Calculated properties

As dangling bond with mixed Al/Ga/In back bonds (one of each) near the As-terminated In0.5Ga0.5As(001)/Al2O3 interface, 1.0 Å into the In0.5Ga0.5As from interface 2, the lower As-terminated (001) face of In0.5Ga0.5As against Al2O3, total charge 0, reaction: As-H → bare As + H in a nearby bond by r2SCAN + harmonic transition-state theory (remark: one path at one site in one model; the bonds that change differ from those named; only H's modes are counted; no tunnelling; not checked against measurements) → factor by which the forward reaction is faster with hydrogen than with deuterium at 125 °C 2.9, factor by which the forward reaction is faster with hydrogen than with deuterium at 400 °C 2.0
an O vacancy near the interface of amorphous Al2O3 on bixbyite In2O3(001), 2.5 Å into the bixbyite In2O3 from interface 2, total charge +1, reaction: H in the O vacancy → the vacancy + H on a nearby anion by r2SCAN + harmonic transition-state theory (remark: one path at one site in one model; only H's modes are counted; no tunnelling; not checked against measurements) → factor by which the forward reaction is faster with hydrogen than with deuterium at 125 °C 1.6, factor by which the forward reaction is faster with hydrogen than with deuterium at 400 °C 1.5
a regular Si-O bond near the interface of SiO2 on Si0.5Ge0.5(001) strained to Si, 0.6 Å into the Si0.5Ge0.5 from interface 1, total charge 0, reaction: Si-O + H2 → Si-H + H-O by r2SCAN + harmonic transition-state theory (remark: one path at one site in one model; the reactants have a lower arrangement; only H's modes are counted; no tunnelling; not checked against measurements) → factor by which the forward reaction is faster with hydrogen than with deuterium at 125 °C 2.0, factor by which the forward reaction is faster with hydrogen than with deuterium at 400 °C 2.0
C dangling bond back-bonded to three Si atoms near the interface of SiO2 on the polar (0001) and (000-1) faces of 4H-SiC, 0.8 Å into the 4H-SiC from interface 2, the C face, (000-1), of 4H-SiC against SiO2, total charge -1, reaction: C-H + H in a bond of the channel → bare C + H2 by r2SCAN + harmonic transition-state theory (remark: one path at one site in one model; only H's modes are counted; no tunnelling; the same calculation in HSE06 missed its lab check) → factor by which the forward reaction is faster with hydrogen than with deuterium at 125 °C 5.8, factor by which the forward reaction is faster with hydrogen than with deuterium at 400 °C 2.8, H/D KIE for the reverse step at 125 °C 3.4, H/D KIE for the reverse step at 400 °C 2.4
an O vacancy near the interface of amorphous HfO2 on amorphous In3GaZn2O8, 0.0 Å into the amorphous HfO2 from interface 2, total charge +1, reaction: H in the O vacancy → the vacancy + H on a nearby anion by r2SCAN + harmonic transition-state theory (remark: one path at one site in one model; the reactants have a lower arrangement; only H's modes are counted; no tunnelling; not checked against measurements) → factor by which the forward reaction is faster with hydrogen than with deuterium at 125 °C 1.8, factor by which the forward reaction is faster with hydrogen than with deuterium at 400 °C 1.6
regular Hf-O bond near the interface of orthorhombic Hf0.5Zr0.5O2(100) on amorphous SiO2, 0.2 Å into the orthorhombic Hf0.5Zr0.5O2 from interface 1, total charge 0, reaction: among the atoms of Hf-O + H2O, a step that breaks Hf-O, O-Si and O-H and forms O-H by r2SCAN + harmonic transition-state theory (remark: one path at one site in one model; a more direct path may be much lower; only H's modes are counted; no tunnelling; not checked against measurements) → factor by which the forward reaction is faster with hydrogen than with deuterium at 125 °C 3.8, factor by which the forward reaction is faster with hydrogen than with deuterium at 400 °C 2.4, H/D KIE for the reverse step at 125 °C 3.5, H/D KIE for the reverse step at 400 °C 2.2
host Zn-O bond close to the interface of an amorphous HfO2 film on amorphous InGaZnO4, 0.4 Å into the amorphous HfO2 from interface 1, total charge 0, reaction: among the atoms of Zn-O + HF, a step that breaks Ga-O, Ga-O, Zn-O, Zn-O, O-H, Hf-O and Hf-O and forms Zn-O, O-H and Hf-O by r2SCAN + harmonic transition-state theory (remark: one path at one site in one model; a more direct path may be much lower; more than one step, with one saddle converged; only H's modes are counted, with one too many at the saddle; no tunnelling; not checked against measurements) → factor by which the forward reaction is faster with hydrogen than with deuterium at 125 °C 1.9, factor by which the forward reaction is faster with hydrogen than with deuterium at 400 °C 1.4, H/D KIE for the reverse step at 125 °C 1.9, H/D KIE for the reverse step at 400 °C 1.4
Si dangling bond back-bonded to three O atoms near the SiO2/Si(001) interface, 3.1 Å into the amorphous SiO2 from interface 1, total charge +1, reaction: Si-H + H on an anion → bare Si + H2 by r2SCAN + harmonic transition-state theory (remark: one path at one site in one model; the H2 is bound to the site; only H's modes are counted; no tunnelling; the same calculation in HSE06 missed its lab check) → factor by which the forward reaction is faster with hydrogen than with deuterium at 125 °C 3.8, factor by which the forward reaction is faster with hydrogen than with deuterium at 400 °C 2.3, H/D KIE for the reverse step at 125 °C 1.8, H/D KIE for the reverse step at 400 °C 1.7
an O vacancy near the interface of amorphous SiO2 on amorphous InGaZnO4 (model 2), 6.6 Å into the amorphous InGaZnO4 from interface 1, total charge +2, reaction: H in the O vacancy + H on a nearby anion → the vacancy + H2 by r2SCAN + harmonic transition-state theory (remark: one path at one site in one model; the reactants have a lower arrangement; only H's modes are counted, with one too many at the saddle; no tunnelling; not checked against measurements) → factor by which the forward reaction is faster with hydrogen than with deuterium at 125 °C 1.6, factor by which the forward reaction is faster with hydrogen than with deuterium at 400 °C 1.1
SiO2 on biaxially strained Si0.75Ge0.25(001) (in-plane lattice constant of Si), Si dangling bond (backed by two Si and one Ge, a model of the Pb1 centre) near the interface, 1.0 Å into the Si0.75Ge0.25 from interface 1, total charge 0, reaction: Si-H + H′2 → Si-H′ + HH′ by r2SCAN + harmonic transition-state theory (remark: one path at one site in one model; only H's modes are counted; no tunnelling; the same calculation in HSE06 missed its lab check) → factor by which the forward reaction is faster with hydrogen than with deuterium at 125 °C 2.3, factor by which the forward reaction is faster with hydrogen than with deuterium at 400 °C 2.1, H/D KIE for the reverse step at 125 °C 2.0, H/D KIE for the reverse step at 400 °C 2.0
unsaturated bond on a Ge atom bonded to three other Ge atoms, close to the interface of GeO2 on Ge(001), 1.5 Å into the Ge from interface 2, total charge 0, reaction: Ge-H → bare Ge + H in a nearby bond by r2SCAN + harmonic transition-state theory (remark: one path at one site in one model; only H's modes are counted; no tunnelling; not checked against measurements) → factor by which the forward reaction is faster with hydrogen than with deuterium at 125 °C 1.8, factor by which the forward reaction is faster with hydrogen than with deuterium at 400 °C 1.6, H/D KIE for the reverse step at 125 °C 1.5, H/D KIE for the reverse step at 400 °C 1.4
oxygen vacancy near the Si4O5N2/Si(001) interface, 1.9 Å into the amorphous Si4O5N2 from interface 1, total charge +1, reaction: Si-H-Si → Si-Si + H on a nearby anion by r2SCAN + harmonic transition-state theory (remark: one path at one site in one model; only H's modes are counted; no tunnelling; not checked against measurements) → factor by which the forward reaction is faster with hydrogen than with deuterium at 125 °C 1.8, factor by which the forward reaction is faster with hydrogen than with deuterium at 400 °C 1.5, H/D KIE for the reverse step at 125 °C 4.0, H/D KIE for the reverse step at 400 °C 2.4
an O dangling bond (backed by two Hf) near the interface of amorphous HfO2 on monolayer WSe2, 1.5 Å into the amorphous HfO2 from interface 1, total charge 0, reaction: O-H + H′2 → O-H′ + HH′ by r2SCAN+rVV10 + harmonic transition-state theory (remark: one path at one site in one model; only H's modes are counted; no tunnelling; not checked against measurements) → factor by which the forward reaction is faster with hydrogen than with deuterium at 125 °C 4.3, factor by which the forward reaction is faster with hydrogen than with deuterium at 400 °C 2.8, H/D KIE for the reverse step at 125 °C 4.0, H/D KIE for the reverse step at 400 °C 2.8
near-interfacial V_O in an amorphous Al2O3/InGa3Zn2O8 bilayer, both layers amorphous, 6.7 Å into the amorphous InGa3Zn2O8 from interface 2, total charge 0, reaction: the O vacancy + H2 → 2 H on its cations by r2SCAN + harmonic transition-state theory (remark: one path at one site in one model; only H's modes are counted; no tunnelling; not checked against measurements) → factor by which the forward reaction is faster with hydrogen than with deuterium at 125 °C 4.0, factor by which the forward reaction is faster with hydrogen than with deuterium at 400 °C 2.6, H/D KIE for the reverse step at 125 °C 2.2, H/D KIE for the reverse step at 400 °C 1.7
regular Hf-O bond near the interface of monoclinic HfO2(001) on amorphous SiO2, 0.3 Å into the monoclinic HfO2 from interface 1, total charge 0, reaction: Hf-O + NH3 → Hf-NH2 + H-O by r2SCAN + harmonic transition-state theory (remark: one path at one site in one model; only H's modes are counted, with one too many at the saddle; no tunnelling; not checked against measurements) → factor by which the forward reaction is faster with hydrogen than with deuterium at 125 °C 1.9, factor by which the forward reaction is faster with hydrogen than with deuterium at 400 °C 1.4, H/D KIE for the reverse step at 125 °C 1.6, H/D KIE for the reverse step at 400 °C 1.3
silicon dangling bond backed by two Si and one Ge near the interface of HfO2/SiO2 on Si0.75Ge0.25(001) biaxially strained to Si, 0.4 Å into the Si0.75Ge0.25 from interface 1, the upper (001) face of Si0.75Ge0.25 against SiO2, total charge 0, reaction: Si• + H2 → Si-H + H by r2SCAN + harmonic transition-state theory (remark: one path at one site in one model; the released atom ends up bonded, not free; a higher saddle may be missing; only H's modes are counted; no tunnelling; the same calculation in HSE06 missed its lab check) → factor by which the forward reaction is faster with hydrogen than with deuterium at 125 °C 5.3, factor by which the forward reaction is faster with hydrogen than with deuterium at 400 °C 2.9
threefold-coordinated N with a dangling bond (bonded to three Ga) near SiO2/Al0.25Ga0.75N interfaces on polar Al0.25Ga0.75N faces, 0.9 Å into the Al0.25Ga0.75N from interface 2, the N face, (000-1), of Al0.25Ga0.75N against SiO2, total charge 0, reaction: N• + H2 → N-H + H by r2SCAN + harmonic transition-state theory (remark: one path at one site in one model; a route with other bond changes is lower; a higher saddle may be missing; only H's modes are counted; no tunnelling; not checked against measurements) → factor by which the forward reaction is faster with hydrogen than with deuterium at 125 °C 1.1, factor by which the forward reaction is faster with hydrogen than with deuterium at 400 °C 1.3, H/D KIE for the reverse step at 125 °C 0.9, H/D KIE for the reverse step at 400 °C 1.1
near-interfacial V_O in an amorphous Al2O3/SiO2 bilayer, both layers amorphous, 6.1 Å into the amorphous SiO2 from interface 1, total charge 0, reaction: among the atoms of Si-Si + H2, a step that breaks H-H and forms Si-H and Si-H by r2SCAN + harmonic transition-state theory (remark: one path at one site in one model; a more direct path may be much lower; may include a change elsewhere in the stack; only H's modes are counted; no tunnelling; not checked against measurements) → factor by which the forward reaction is faster with hydrogen than with deuterium at 125 °C 1.7, factor by which the forward reaction is faster with hydrogen than with deuterium at 400 °C 1.8, H/D KIE for the reverse step at 125 °C 2.5, H/D KIE for the reverse step at 400 °C 1.8
O vacancy near the interface in HfO2/SiO2/Si(001), 1.1 Å into the amorphous SiO2 from interface 1, the upper (001) face of Si against SiO2, total charge 0, reaction: Si-Si + HF → Si-F + H-Si by r2SCAN + harmonic transition-state theory (remark: one path at one site in one model; may include a change elsewhere in the stack; only H's modes are counted, with one too many at the saddle; no tunnelling; not checked against measurements) → factor by which the forward reaction is faster with hydrogen than with deuterium at 125 °C 2.5, factor by which the forward reaction is faster with hydrogen than with deuterium at 400 °C 1.6, H/D KIE for the reverse step at 125 °C 1.4, H/D KIE for the reverse step at 400 °C 1.2
N vacancy near the Si3N4/GaN interface, polar faces of GaN, 3.3 Å into the GaN from interface 2, the N face, (000-1), of GaN against Si3N4, total charge +2, reaction: H in the N vacancy → the vacancy + H on a nearby anion by r2SCAN + harmonic transition-state theory (remark: one path at one site in one model; a higher saddle may be missing; more than one step, with one saddle converged; only H's modes are counted; no tunnelling; not checked against measurements) → factor by which the forward reaction is faster with hydrogen than with deuterium at 125 °C 0.4, factor by which the forward reaction is faster with hydrogen than with deuterium at 400 °C 0.7, H/D KIE for the reverse step at 125 °C 1.4, H/D KIE for the reverse step at 400 °C 1.4
host Zr-O bond close to the interface of an amorphous ZrO2 film on amorphous SiO2, 2.1 Å into the amorphous ZrO2 from interface 1, total charge 0, reaction: Zr-O + H2 → Zr-H + H-O by r2SCAN + harmonic transition-state theory (remark: one path at one site in one model; only H's modes are counted; no tunnelling; not checked against measurements) → factor by which the forward reaction is faster with hydrogen than with deuterium at 125 °C 1.2, factor by which the forward reaction is faster with hydrogen than with deuterium at 400 °C 1.6, H/D KIE for the reverse step at 125 °C 3.2, H/D KIE for the reverse step at 400 °C 2.2
near-interfacial V_O in an amorphous HfO2/InGaZn4O7 bilayer, both layers amorphous, 0.6 Å into the amorphous InGaZn4O7 from interface 1, total charge +2, reaction: H in the O vacancy + H on a nearby anion → the vacancy + H2 by r2SCAN + harmonic transition-state theory (remark: one path at one site in one model; may include a change elsewhere in the stack; only H's modes are counted, with one too many at the saddle; no tunnelling; not checked against measurements) → factor by which the forward reaction is faster with hydrogen than with deuterium at 125 °C 1.8, factor by which the forward reaction is faster with hydrogen than with deuterium at 400 °C 1.3
host Al-O bond close to the interface of an amorphous Al2O3 film on amorphous In3GaZn2O8, 0.0 Å into the amorphous Al2O3 from interface 1, total charge 0, reaction: among the atoms of Al-O + H2, a step that breaks In-O, In-O, Zn-O, O-Al, O-Al, Al-O and H-H and forms Ga-H, Ga-O, In-H, Zn-O, Zn-O, O-Al, O-H and Al-O by r2SCAN + harmonic transition-state theory (remark: one path at one site in one model; a more direct path may be much lower; may include a change elsewhere in the stack; only H's modes are counted, with one too many at the saddle; no tunnelling; not checked against measurements) → factor by which the forward reaction is faster with hydrogen than with deuterium at 125 °C 0.8, factor by which the forward reaction is faster with hydrogen than with deuterium at 400 °C 1.1, H/D KIE for the reverse step at 125 °C 1.0, H/D KIE for the reverse step at 400 °C 1.0
an O vacancy near the interface of amorphous HfO2 on amorphous InGa3Zn2O8, 1.4 Å into the amorphous InGa3Zn2O8 from interface 1, total charge +2, reaction: H in the O vacancy + H on a nearby anion → the vacancy + H2 by r2SCAN + harmonic transition-state theory (remark: one path at one site in one model; only H's modes are counted; no tunnelling; not checked against measurements) → factor by which the forward reaction is faster with hydrogen than with deuterium at 125 °C 3.3, factor by which the forward reaction is faster with hydrogen than with deuterium at 400 °C 2.2, H/D KIE for the reverse step at 125 °C 2.4, H/D KIE for the reverse step at 400 °C 2.1
an O vacancy near the interface of amorphous HfO2 on amorphous In2O3, 1.3 Å into the amorphous In2O3 from interface 1, total charge +2, reaction: H in the O vacancy + H on a nearby anion → the vacancy + H2 by r2SCAN + harmonic transition-state theory (remark: one path at one site in one model; the reactants have a lower arrangement; only H's modes are counted; no tunnelling; not checked against measurements) → factor by which the forward reaction is faster with hydrogen than with deuterium at 125 °C 3.5, factor by which the forward reaction is faster with hydrogen than with deuterium at 400 °C 2.3
an O vacancy near the interface of amorphous HfO2 on monolayer MoS2, 1.1 Å into the amorphous HfO2 from interface 1, total charge +2, reaction: H in the O vacancy + H on a nearby anion → the vacancy + H2 by r2SCAN+rVV10 + harmonic transition-state theory (remark: one path at one site in one model; may include a change elsewhere in the stack; the reactants have a lower arrangement; only H's modes are counted; no tunnelling; not checked against measurements) → factor by which the forward reaction is faster with hydrogen than with deuterium at 125 °C 3.2, factor by which the forward reaction is faster with hydrogen than with deuterium at 400 °C 2.2
Ge dangling bond with mixed back-bonding (two Si, one Ge) near SiO2-covered relaxed Si0.25Ge0.75(001), 0.9 Å into the Si0.25Ge0.75 from interface 1, total charge +1, reaction: Ge-H + H on an anion → bare Ge + H2 by r2SCAN + harmonic transition-state theory (remark: one path at one site in one model; the reactants have a lower arrangement; only H's modes are counted; no tunnelling; the same calculation in HSE06 missed its lab check) → factor by which the forward reaction is faster with hydrogen than with deuterium at 125 °C 3.5, factor by which the forward reaction is faster with hydrogen than with deuterium at 400 °C 2.3
threefold-coordinated N with a dangling bond (bonded to three Ga) near SiO2/GaN interfaces on polar GaN faces, 0.9 Å into the GaN from interface 2, the N face, (000-1), of GaN against SiO2, total charge +1, reaction: N-H + H on an anion → bare N + H2 by r2SCAN + harmonic transition-state theory (remark: one path at one site in one model; more than one step, with one saddle converged; the reactants have a lower arrangement; a lower spin state wasn't relaxed; only H's modes are counted; no tunnelling; not checked against measurements) → factor by which the forward reaction is faster with hydrogen than with deuterium at 125 °C 11.6, factor by which the forward reaction is faster with hydrogen than with deuterium at 400 °C 4.0
near-interfacial V_O in an amorphous HfO2/Al2O3 bilayer, both layers amorphous, 1.9 Å into the amorphous Al2O3 from interface 1, total charge 0, reaction: the O vacancy + H2 → 2 H on its cations by r2SCAN + harmonic transition-state theory (remark: one path at one site in one model; only H's modes are counted; no tunnelling; not checked against measurements) → factor by which the forward reaction is faster with hydrogen than with deuterium at 125 °C 3.0, factor by which the forward reaction is faster with hydrogen than with deuterium at 400 °C 2.4, H/D KIE for the reverse step at 125 °C 2.3, H/D KIE for the reverse step at 400 °C 1.8
host In-O bond close to the interface of an amorphous Al2O3 film on amorphous InGaZn4O7, 2.0 Å into the amorphous InGaZn4O7 from interface 2, total charge 0, reaction: among the atoms of In-O + HF, a step that breaks In-O, Zn-F, Zn-O, Zn-O, O-H and Al-O and forms In-F, Zn-O, Zn-O, Zn-F, O-Al, Al-O and O-H by r2SCAN + harmonic transition-state theory (remark: one path at one site in one model; a more direct path may be much lower; only H's modes are counted; no tunnelling; not checked against measurements) → factor by which the forward reaction is faster with hydrogen than with deuterium at 125 °C 1.8, factor by which the forward reaction is faster with hydrogen than with deuterium at 400 °C 1.5, H/D KIE for the reverse step at 125 °C 2.1, H/D KIE for the reverse step at 400 °C 1.7
near-interfacial V_O in an amorphous ZrO2/Al2O3 bilayer, both layers amorphous, 0.6 Å into the amorphous ZrO2 from interface 1, total charge +1, reaction: H in the O vacancy → the vacancy + H on a nearby anion by r2SCAN + harmonic transition-state theory (remark: one path at one site in one model; only H's modes are counted, with one too many at the saddle; no tunnelling; not checked against measurements) → factor by which the forward reaction is faster with hydrogen than with deuterium at 125 °C 0.4, factor by which the forward reaction is faster with hydrogen than with deuterium at 400 °C 0.6, H/D KIE for the reverse step at 125 °C 1.1, H/D KIE for the reverse step at 400 °C 1.0
regular Ga-O bond near the interface of Al2O3 on GaN(0001), 0.1 Å into the amorphous Al2O3 from interface 1, the Ga face, (0001), of GaN against Al2O3, total charge 0, reaction: Ga-O + H2 → Ga-H + H-O by r2SCAN + harmonic transition-state theory (remark: one path at one site in one model; only H's modes are counted; no tunnelling; not checked against measurements) → factor by which the forward reaction is faster with hydrogen than with deuterium at 125 °C 2.3, factor by which the forward reaction is faster with hydrogen than with deuterium at 400 °C 2.1, H/D KIE for the reverse step at 125 °C 2.7, H/D KIE for the reverse step at 400 °C 1.9